Calculated properties

Calculations on an F atom (in F6W; bonded to W, and to 2 Zn of the surface) of reacted WF6 (split into F5W (on O and Zn) and F (on Zn)) on fluorinated wurtzite ZnO(10-10), with 11.9 F per nm² (coverage 0.75 per nm²) with r2SCAN+rVV10 (remark: the surface is metastable, as it has a lower form; other products may be lower) yield a d_F-W of 2.45 Å, a length of the F-Zn bond to the substrate of 1.97 Å and a z − z(top heavy atom of the adsorbate-free surface) of -1.9 Å.
With r2SCAN+rVV10, we obtain for an F atom (bonded to W, and to 2 Co of the surface) of intact adsorbed WF6 on clean (0001) surface of cobalt (adsorbed at an areal density of 1.19/nm²) (remark: partly dissociated, with a bond stretched by over 18%) a d_F-W of 2.22 Å, a distance from F to the nearest surface Co atom of 2.11 Å, a maximum F–Co bond distance to the substrate of 2.12 Å and a z − z(top heavy atom of the adsorbate-free surface) of 1.7 Å.